First-principles data

optB86b-vdW gives the (110) cubic TiW$_2$Mn surface (space group F$\bar{4}$3m) (10.8 Å film) a density of states within about 0.2 eV of the Fermi energy of 0.936 states/eV per atom, a near-E$_F$ spin polarization of 2.23 % and a largest single-site spin moment (m$_{max}$) of 2.037 μB.
DFT-HSE06 predicts that orthorhombic Zr$_2$Rh$_2$InGa (space group Amm2) has a density of states within about 0.4 eV of the Fermi energy of 0.542 states/eV per atom.
DFT-r2SCAN gives HfPdCuGa (space group F-43m) a lattice parameter a of 6.272 angstrom, a mass density of 11.26 g/cc, a mean nearest-neighbour distance of 2.716 angstrom and a minimum interatomic distance of 2.716 angstrom.
vdW-DF3-opt2 predicts that the (110) surface of Ti4TaRu5 (space group P4/mmm) (8.7 Å film) (remark: doubtful: it includes the strain energy of another functional's geometry) has a γ$_{surf}$ of 2.75 J m-2.
DFT-PBEsol gives the (101) tetragonal Nb$_4$WGe$_3$ surface (space group I4/mcm) (11.4 Å film) a density of states within about 0.2 eV of the Fermi energy of 0.523 states/eV per atom.
r2SCAN+D3(BJ) predicts that S substituting for Se (next to 2 Ti and 1 Zr) in ZrTiSe4 (space group P2/m) (1 in 16) has a density of states within about 0.4 eV of the Fermi energy of 0.169 states/eV per atom.
DFT (LDA) gives hexagonal MgNi$_2$Te$_3$ (space group P6$_3$22) (remark: doubtful: it includes the strain energy of another functional's geometry) a formation energy from the elements of -0.25 eV per atom.
DFT-PBEsol gives SnC4Si7 (space group Cm) a mass density of 3.713 g/cc, a mean nearest-neighbour distance of 1.982 angstrom, a lattice parameter a of 13.01 angstrom, a b-axis length of 3.143 angstrom, a lattice parameter c of 8.337 angstrom and a conventional unit-cell parameter β of 107.6 deg.
DFT-HSE06 predicts that the (001) monoclinic Ir$_2$CoGe$_4$ surface (space group C2/m) (11.1 Å film) has a calculated electronic band gap of 0.00 eV.
r2SCAN+D3(BJ) gives rhombohedral TaBSe (space group R$\bar{3}$m) a density of states within about 0.2 eV of the Fermi energy of 0.175 states/eV per atom.
HSE12s predicts that the (100) surface of V7Co (space group I4/mmm) (8.2 Å film) has a density of states within about 0.2 eV of the Fermi energy of 0.749 states/eV per atom.
DFT-PBEsol predicts that Br at the Cl position in tetragonal Cs$_2$SeF$_4$Cl$_2$ (space group I4/m) (1 in 8) has a lattice parameter a of 7.270 angstrom, a lattice parameter c of 9.739 angstrom, an average distance from the dopant site to its nearest neighbor of 2.618 angstrom and a change in cell volume per atom of 0.595 %.
DFT (LDA) predicts that a two-dimensional crystal of monoclinic Sb$_2$SeTe$_2$ (space group C2/m) (1 layer) has a CBM effective mass of 0.10 mₑ.
DFT-r2SCAN gives a neutral Ni vacancy (site 4 of 5) in orthorhombic PtPd$_2$Ni$_5$ (space group Pmm2) (32-atom cell) a mean outward relaxation of the nearest neighbours around the defect of -0.010 angstrom and a maximum host-atom displacement of 0.073 angstrom.
r2SCAN+D3(BJ)-ATM+SOC predicts that a neutral Zr-on-Nb antisite (site 2 of 2) in rhombohedral ZrNb$_2$N$_3$ (space group R32) (48-atom cell, from the pure elements) (remark: doubtful: it includes the strain energy of another functional's geometry) has a defect formation enthalpy ΔH$_f$ of -1.11 eV.
DFT-HSE06 gives the (110) tetragonal InBN$_2$ surface (space group I$\bar{4}$2d) (7.9 Å film) an IP of 5.53 eV.
vdW-DF2 predicts that Sc3CoIn2 (space group P4/mmm) has a calculated electronic band gap of 0.00 eV.
rVV10 predicts that Zn4TeSe3 (space group R-3m) has a cell volume per atom of 25.1 Å3/atom.
EAM (force field) predicts that Co4PtNi8 (space group C2/m) (remark: without LO-TO splitting) has a highest phonon wavenumber at q = 0 (without LO–TO splitting) of 309 cm-1.
PET-OMat-S (machine-learned potential) gives the (010) orthorhombic CaScNi$_2$Al$_4$ surface (space group Amm2) (8.0 Å film) a γ$_{surf}$ of 1.38 J m-2.
r2SCAN+SOC predicts that the (010) monoclinic InGaS$_2$Se surface (space group Cm) (7.6 Å film) has a calculated direct gap E$_g$,dir of 2.372 eV.
DFT-PBEsol gives a neutral Al vacancy (5-fold site) in La2Pt4GaAl3 (space group P-4m2) (40-atom cell) a density of states within about 0.4 eV of the Fermi energy of 0.663 states/eV per atom.
DFT-PBEsol gives Fe2PtPdNi2 (space group P4/mmm) a density of states within about 0.2 eV of the Fermi energy of 1.086 states/eV per atom, a near-E$_F$ spin polarization of -58.89 % and a largest single-site spin moment (m$_{max}$) of 2.824 μB.
DFT-PBEsol predicts that Fe at the Mn position in monoclinic Na$_2$MnTiS$_4$ (space group P2/m) (1 in 4) (remark: doubtful) has a near-E$_F$ spin polarization of 20.93 % and a total spin magnetic moment of the cell of 1.036 μB.
DFT-r2SCAN predicts that Pd at the Ni position in cubic ScRhNiZn (space group F$\bar{4}$3m) (1 in 8) has a substitution energy of -0.84 eV.
GW (G0W0@r2SCAN) gives Hg at the Zn position in orthorhombic Ag$_2$ZnI$_4$ (space group Pmn2$_1$) (1 in 4) a calculated max. energy gap near E$_F$ of 3.258 eV and a calculated E$_{gap}$ (HOMO-LUMO) of 3.258 eV.
Measurements on Al2Te3 (phase not stated) find a formation enthalpy of -78 kcal/mol, or -0.676 eV/atom (298 K, combustion microbomb calorimetry). DFT-PBEsol gives tetragonal Al$_2$Te$_3$ (space group I4$_1$md) a formation energy from the elements of -0.36 eV per atom.
DFT-HSE06 gives the (010) orthorhombic MgPb$_2$S$_3$ surface (space group Immm) (11.5 Å film) an IP of 4.62 eV.
r2SCAN+SOC gives the (110) surface of Ti3TaIn2 (space group P4/mmm) (9.3 Å film) a γ$_{surf}$ of 1.79 J m-2.
DFT-PBEsol gives Y3Sc2GaSe6 (space group Cm) an aggregate compressional wave velocity V$_P$ of 4.758 km/s, a S-wave velocity of the polycrystalline material of 2.733 km/s and a Debye temperature (elastic) of 321.8 K.
PBEsol+D3(BJ) predicts that a neutral As vacancy in trigonal Al$_3$P$_2$As (space group P3m1) (24-atom cell, from the pure elements) (remark: doubtful: it includes the strain energy of another functional's geometry) has a defect formation enthalpy ΔH$_f$ of 3.98 eV.
DFT (LDA) predicts that tetragonal Hf$_2$WSi$_2$ (space group P4/mbm) (remark: doubtful: it includes the strain energy of another functional's geometry) has a formation energy from the elements of -0.76 eV per atom.